Calculated properties

When a C atom (bonded to 3 H and C; one of 2 alike) of intact adsorbed acetylacetone (enol) on pristine Cu(111) (coverage 1.14 per nm²) is calculated with r2SCAN on r2SCAN+rVV10 geometries, the C Bader charge (ground state) is -0.05 e, the Bader charge of C with the core hole (hole charge included) is -1.14 e, the ΔN_Bader of the adsorbate (core-hole state minus ground state, overestimates charge transfer) is 0.55 and the initial-state C 1s CLS range over like atoms (max − min) is 0.17 eV.
When a C atom (bonded to H, 2 C and Ru; one of 5 alike) of intact adsorbed Ru(EtCp)2 on pristine Ru(0001) (coverage 0.99 per nm²) is calculated with r2SCAN on r2SCAN+rVV10 geometries (remark: at best metastable, as a reacted form is lower), the C Bader charge (ground state) is -0.08 e and the initial-state C 1s CLS range over like atoms (max − min) is 0.19 eV.
We ran r2SCAN on r2SCAN+rVV10 geometries on a C atom (bonded to 2 H, O and C) of intact adsorbed EtOH on O(2×1)/Mo(110) with threefold-hollow adsorption at θ_O = 0.5 (coverage 0.89 per nm²) and found that its C Bader charge (ground state) is 0.36 e, its Bader charge of C with the core hole (hole charge included) is -0.67 e and its ΔN_Bader of the adsorbate (core-hole state minus ground state, overestimates charge transfer) is 0.40.
When a C atom (bonded to 3 H and C) of intact adsorbed EtI on hydroxylated monoclinic HfO2(-111), with 2.3 terminal OH and 2.3 bridging OH per nm² (coverage 0.76 per nm²) is calculated with r2SCAN on r2SCAN+rVV10 geometries, the C Bader charge (ground state) is 0.11 e, the Bader charge of C with the core hole (hole charge included) is -1.11 e and the ΔN_Bader of the adsorbate (core-hole state minus ground state, overestimates charge transfer) is 0.09.
We ran r2SCAN on r2SCAN+rVV10 geometries on a C atom (bonded to O and 2 C; one of 6 alike) of gaseous tris(acetylacetonato)rhodium (Rh(acac)3) (isolated molecule) and found that its C Bader charge (ground state) is 0.77 e and its Bader charge of C with the core hole (hole charge included) is -0.37 e.
When a C atom (bonded to H and 2 C; one of 4 alike) of intact adsorbed MgCp2 on bare RuAl(110) (coverage 1.00 per nm²) is calculated with r2SCAN on r2SCAN+rVV10 geometries (remark: partly dissociated, with a bond stretched by over 18%; at best metastable, as a reacted form is lower), the C Bader charge (ground state) is -0.14 e, the Bader charge of C with the core hole (hole charge included) is -1.25 e and the ΔN_Bader of the adsorbate (core-hole state minus ground state, overestimates charge transfer) is 0.72.
We ran r2SCAN on r2SCAN+rVV10 geometries on a C atom (in C2H5; bonded to 3 H and C) of reacted C2H4 (turned into C2H5 (with H from the slab, on Si)) on Si0.5Ge0.5(100)(2×1) surface with one hydrogen atom bonded to each end of every dimer (coverage 0.82 per nm²) (remark: one random arrangement of the alloy; other products may be lower) and found that its C Bader charge (ground state) is -0.03 e, its Bader charge of C with the core hole (hole charge included) is -1.11 e and its ΔN_Bader of the adsorbate (core-hole state minus ground state, overestimates charge transfer) is 0.19.
When a C atom (bonded to 3 H and C; one of 3 alike) of gaseous tert-butanol (tBuOH) (isolated molecule) is calculated with r2SCAN on r2SCAN+rVV10 geometries, the C Bader charge (ground state) is 0.02 e, the Bader charge of C with the core hole (hole charge included) is -1.10 e and the initial-state C 1s CLS range over like atoms (max − min) is 0.14 eV.
When C substituting for N at the cation-centred (111) coherent twin boundary in titanium nitride (space group Fm-3m) is calculated with DFT (r2SCAN), the net atomic charge of C from Bader analysis, site nearest the fault plane is -1.94 e, the nearest-neighbor distance of C on the site nearest the fault plane is 2.079 Å, the carbon Bader net charge away from the fault (bulk-like site) is -1.98 e, the shortest bond length of C in the bulk-like region away from the fault is 2.099 Å and the relaxation volume at a bulk-like site far from the fault plane is 1.2 Å3.
When a C atom (in C4H10AlO; bonded to 3 H and C; one of 2 alike) of reacted AlMe2(OiPr) (split into C4H10AlO (on Al and O) and CH3 (on Al)) on clean α-Al2O3(0001) (coverage 0.73 per nm²) is calculated with r2SCAN on r2SCAN+rVV10 geometries (remark: other products may be lower), the C Bader charge (ground state) is -0.01 e, the Bader charge of C with the core hole (hole charge included) is -1.11 e, the ΔN_Bader of the adsorbate (core-hole state minus ground state, overestimates charge transfer) is 0.09 and the initial-state C 1s CLS range over like atoms (max − min) is 0.19 eV.
When a C atom (in C7H12NOZr; bonded to 3 H and N; one of 2 alike) of the adsorbed product of the step O-Zr(C5H5)(NMe2)2* + H2O → O-Zr(C5H5)(NMe2)(OH)* + HNMe2 (earlier: ZrCp(NMe2)3 binds at O-H and loses NMe2 as HNMe2) on α-cristobalite SiO2(101) with 4.9 single silanols per nm² (coverage 0.61 per nm²) is calculated with r2SCAN on r2SCAN+rVV10 geometries (remark: the product may have lower forms), the C Bader charge (ground state) is 0.40 e, the Bader charge of C with the core hole (hole charge included) is -0.76 e, the ΔN_Bader of the adsorbate (core-hole state minus ground state, overestimates charge transfer) is 0.09 and the initial-state C 1s CLS range over like atoms (max − min) is 0.08 eV.
We ran r2SCAN on r2SCAN+rVV10 geometries on a C atom (bonded to 3 F and C; C-F 1.34 to 1.35 Å, C-C 1.53 Å) of intact adsorbed hexafluoroacetylacetone (enol) on β-Si3N4 (0001) facet functionalized with NH2 at 6.0/nm² and NH at 6.0/nm² (coverage 0.67 per nm²) (remark: at best metastable, as a reacted form is lower; less sure, as electrons probably drifted into a level that the hole pulls down) and found that its Bader charge of C with the core hole (hole charge included) is 0.86 e and its ΔN_Bader of the adsorbate (core-hole state minus ground state, overestimates charge transfer) is 0.12.
When a C atom (bonded to 3 H and C; one of 4 alike) of gaseous tetraethoxygermane (Ge(OEt)4) (isolated molecule) is calculated with r2SCAN on r2SCAN+rVV10 geometries, the C Bader charge (ground state) is 0.01 e and the Bader charge of C with the core hole (hole charge included) is -1.10 e.
When the phosphorus-phosphorus pair (P_Si–P_C) in 4H-silicon carbide (4H polytype, charge 0, on the C site with 4 Si at 1.88 to 1.90 Å and the Si site with 4 C at 1.88 to 1.89 Å, atom: C with 1 P at 1.81 Å and 3 Si at 1.89 to 1.90 Å, 1.8 Å from the defect) is calculated with DFT (r2SCAN), the net Bader charge on C in the ground state is -2.51 e and the change in C Bader charge relative to the perfect crystal is 0.22 e.
We ran r2SCAN on r2SCAN+rVV10 geometries on a C atom (bonded to 2 C and O) of intact adsorbed acetylacetone (enol) on adsorbate-free Ge(100) with buckled Ge-Ge dimers in a p(2×2) arrangement (coverage 0.78 per nm²) and found that its C Bader charge (ground state) is 0.42 e.
When a C atom (bonded to 3 F and C; C-F 1.34 to 1.35 Å, C-C 1.52 Å) of intact adsorbed hexafluoroacetylacetone (enol) on pristine Ir(111) (coverage 0.98 per nm²) is calculated with r2SCAN on r2SCAN+rVV10 geometries, the C Bader charge (ground state) is 1.86 e, the Bader charge of C with the core hole (hole charge included) is 0.84 e and the ΔN_Bader of the adsorbate (core-hole state minus ground state, overestimates charge transfer) is 0.62.
When a C atom (in CH3; bonded to 3 H, and to Si of the surface) of reacted HfCp2Me2 (split into C11H13ClHf (with Cl from the slab, with no bond to the surface) and CH3 (on Si)) on dimerized Si(100) (2×1) with a monolayer of Cl, one on each dimer atom (coverage 0.85 per nm²) is calculated with r2SCAN on r2SCAN+rVV10 geometries (remark: other products may be lower), the C Bader charge (ground state) is -0.73 e, the Bader charge of C with the core hole (hole charge included) is -1.44 e and the ΔN_Bader of the adsorbate (core-hole state minus ground state, overestimates charge transfer) is 0.26.
We ran r2SCAN on r2SCAN+rVV10 geometries on a C atom (in C5H5Mg; bonded to H, 2 C and Mg; one of 5 alike) of reacted MgCp2 (split into C5H5Mg (on Co) and C5H5 (on Co)) on bare Co(0001) (coverage 1.19 per nm²) (remark: other products may be lower; the hole is probably overscreened in this small cell; a charge-transfer final state, so the main line may lie higher) and found that its Bader charge of C with the core hole (hole charge included) is -1.29 e and its ΔN_Bader of the adsorbate (core-hole state minus ground state, overestimates charge transfer) is 0.64.
We ran r2SCAN on r2SCAN+rVV10 geometries on a C atom (bonded to 3 H and C; one of 4 alike) of intact adsorbed Si(OEt)4 on amorphous InGaZnO4 with a surface OH density of 6.9 nm⁻² (coverage 0.86 per nm²) (remark: one small patch, and a learned potential made the glass; the surface is metastable, as it has a lower form; partly dissociated, with a bond stretched by over 18%; a bond of the surface opens) and found that its C Bader charge (ground state) is -0.01 e, its Bader charge of C with the core hole (hole charge included) is -1.15 e, its ΔN_Bader of the adsorbate (core-hole state minus ground state, overestimates charge transfer) is 0.07 and its initial-state C 1s CLS range over like atoms (max − min) is 0.45 eV.
When a C atom (bonded to H and 2 C; one of 4 alike) of intact adsorbed MgCp2 on bare NiAl(110) (coverage 1.08 per nm²) is calculated with r2SCAN on r2SCAN+rVV10 geometries (remark: partly dissociated, with a bond stretched by over 18%), the C Bader charge (ground state) is -0.20 e, the Bader charge of C with the core hole (hole charge included) is -1.31 e, the ΔN_Bader of the adsorbate (core-hole state minus ground state, overestimates charge transfer) is 0.60 and the initial-state C 1s CLS range over like atoms (max − min) is 0.20 eV.
We ran r2SCAN on r2SCAN+rVV10 geometries on a C atom (bonded to 2 H, C and Ru, and to 2 W of the surface) of intact adsorbed (2,4-dimethylpentadienyl)(ethylcyclopentadienyl)ruthenium on pristine W(110) (coverage 0.88 per nm²) (remark: partly dissociated, with a bond stretched by over 18%) and found that its C Bader charge (ground state) is -0.45 e, its Bader charge of C with the core hole (hole charge included) is -1.23 e and its ΔN_Bader of the adsorbate (core-hole state minus ground state, overestimates charge transfer) is 0.77.
We ran r2SCAN on r2SCAN+rVV10 geometries on a C atom (in CH3O; bonded to 3 H and O) of reacted MeOH (split into CH3O (on Al) and H (on N)) on bare, unpassivated (10-10) AlN (coverage 1.08 per nm²) (remark: other products may be lower) and found that its C Bader charge (ground state) is 0.57 e, its Bader charge of C with the core hole (hole charge included) is -0.55 e and its ΔN_Bader of the adsorbate (core-hole state minus ground state, overestimates charge transfer) is 0.11.
When a C atom (bonded to H, 2 C and Ti; one of 5 alike) of gaseous (cyclopentadienyl)trimethoxotitanium (TiCp(OMe)3) (isolated molecule) is calculated with r2SCAN on r2SCAN+rVV10 geometries, the C Bader charge (ground state) is -0.16 e and the Bader charge of C with the core hole (hole charge included) is -1.28 e.
When a C atom (bonded to O and 2 C; C-O 1.31 Å, C-C 1.36 to 1.52 Å) of gaseous hexafluoroacetylacetone (enol) (Hhfac) (isolated molecule) is calculated with r2SCAN on r2SCAN+rVV10 geometries, the C Bader charge (ground state) is 0.69 e and the Bader charge of C with the core hole (hole charge included) is -0.42 e.
We ran r2SCAN on r2SCAN+rVV10 geometries on a C atom (in C9H24HfN3; bonded to 3 H and N; one of 3 alike) of the adsorbed product of the step O-H* + Hf(NEtMe)4 → O-Hf(NEtMe)3* + HNEtMe on hydroxylated monoclinic ZrO2(-111), with 4.5 bridging OH per nm² (coverage 0.75 per nm²) (remark: the product may have lower forms) and found that its C Bader charge (ground state) is 0.38 e, its Bader charge of C with the core hole (hole charge included) is -0.74 e, its ΔN_Bader of the adsorbate (core-hole state minus ground state, overestimates charge transfer) is 0.18 and its initial-state C 1s CLS range over like atoms (max − min) is 0.16 eV.
We ran r2SCAN on r2SCAN+rVV10 geometries on a C atom (in C2H5S; bonded to 2 H, C and S) of reacted EtSH (split into C2H5S (on Ga) and H (on O)) on bare β-Ga2O3 (010) surface (coverage 0.73 per nm²) (remark: the surface is metastable, as it has a lower form; other products may be lower) and found that its C Bader charge (ground state) is 0.01 e, its Bader charge of C with the core hole (hole charge included) is -1.05 e and its ΔN_Bader of the adsorbate (core-hole state minus ground state, overestimates charge transfer) is 0.25.
When a C atom (bonded to 3 H and Si; one of 3 alike) of intact adsorbed SiMe3Cl on TiSi2(001) (Strukturbericht C54, clean surface) (coverage 0.64 per nm²) is calculated with r2SCAN on r2SCAN+rVV10 geometries (remark: the thin slab distorts; the surface is metastable, as it has a lower form; at best metastable, as a reacted form is lower; a charge-transfer final state, so the main line may lie higher), the Bader charge of C with the core hole (hole charge included) is -1.47 e and the ΔN_Bader of the adsorbate (core-hole state minus ground state, overestimates charge transfer) is 0.59.
When a C atom (in C3H9Si; bonded to 3 H and Si; one of 3 alike) of reacted SiMe3Cl (split into C3H9Si (on Pt) and Cl (on Pt)) on pristine Pt(111) (coverage 0.94 per nm²) is calculated with r2SCAN on r2SCAN+rVV10 geometries (remark: other products may be lower), the C Bader charge (ground state) is -0.75 e, the Bader charge of C with the core hole (hole charge included) is -1.40 e and the ΔN_Bader of the adsorbate (core-hole state minus ground state, overestimates charge transfer) is 0.42.
We ran r2SCAN on r2SCAN+rVV10 geometries on a C atom (in C2H5S; bonded to 3 H and C) of reacted EtSH (split into C2H5S (on Rh) and H (on Rh)) on pristine Rh(111) (coverage 1.01 per nm²) (remark: other products may be lower) and found that its C Bader charge (ground state) is 0.01 e, its Bader charge of C with the core hole (hole charge included) is -1.12 e and its ΔN_Bader of the adsorbate (core-hole state minus ground state, overestimates charge transfer) is 0.51.
We ran DFT (r2SCAN) on C substituting for N at the I2 intrinsic stacking fault on (0001) in indium nitride (space group P6_3mc) (charge -1) and found that its net atomic charge of C from Bader analysis, site nearest the fault plane is -1.48 e, its nearest-neighbor distance of C on the site nearest the fault plane is 2.152 Å, its carbon Bader net charge away from the fault (bulk-like site) is -1.51 e and its shortest bond length of C in the bulk-like region away from the fault is 2.148 Å.